DFT results

At the DFT (LDA) level, monoclinic Ag5CuSn2 (space group Pm, #6) shows a shortest distance from Cu to its first shell of neighbours of 2.802 Å and a longest distance from Cu to its first shell of neighbours of 2.949 Å.
In the lab, unstrained CeO2 (Fm-3m) shows a band gap of 3.2 eV (bulk). According to RPBE, ceria (CeO2) (+1.5% shear, axes [110] and [001]) has a calculated band gap of 1.8 eV.
Measurements on CSi (4H, P63mc) find a density of 3.21 g/cm³. According to DFT-PBEsol, trigonal CSi (space group P3m1, #156) has a lattice constant a of 3.080 Å, a lattice constant c of 12.60 Å, a density of 3.216 g/cm³, a mean distance to the nearest neighbour of 1.886 Å, a shortest distance from Si to its first shell of neighbours of 1.885 Å and a longest distance from Si to its first shell of neighbours of 1.895 Å.
At the DFT-PBE level, GeCuPF (space group P4/mmm) shows a volume of 15 Å³ per atom.
At the DFT-PBE level, VMo3STe7 (space group P3m1) shows a density of states within about 0.4 eV of the Fermi level of 0.267 states/eV per atom, a spin polarisation near the Fermi level of -15.27 % and a largest spin moment on one atom of 1.160 μB.
At the DFT-PBEsol level, rhombohedral AuIrSn2Zr2 (space group R3m, #160) shows a lattice constant a of 4.509 Å, a lattice constant c of 22.02 Å, a density of 10.39 g/cm³ and a mean distance to the nearest neighbour of 2.704 Å.
According to DFT-PBE, orthorhombic Cd2Se4TeZn3 (space group Imm2, #44) (ε_biax = -1.5% in the (001) plane) has an energy relative to the unstrained cell of 2.365 meV/atom and a mean in-plane stress, positive in tension of -0.874 GPa.
According to DFT-PBEsol, rhombohedral Ni3O6Te (space group R3, #146) (ε_biax = -2% in the (0001) plane) has a net magnetic moment of 0.2 μB per atom.
According to SevenNet-0 (machine-learned potential), tetragonal BiKZn (space group P4/nmm, #129) (remark: without LO-TO splitting) has a highest zone-center phonon frequency of 140 cm⁻¹.
At the PET-OMat-S (machine-learned potential) level, orthorhombic MoTi (space group Cmmm, #65) shows a lowest optical phonon at the zone centre (negative if imaginary) of 176.0 cm⁻¹.
At the DFT-PBEsol level, monoclinic HfO8Si3 (space group C2, #5) (at a pressure of 9 GPa) shows a mean electron effective mass of 2.07 electron masses.
At the DFT-r2SCAN level, orthorhombic GeO8SiTi2 (space group Imm2, #44) (biaxially strained by -3% in the (001) plane, cell otherwise fixed) shows a mean distance to the nearest neighbour of 1.802 Å, a shortest distance from Ge to its first shell of neighbours of 1.835 Å and a longest distance from Ge to its first shell of neighbours of 1.884 Å.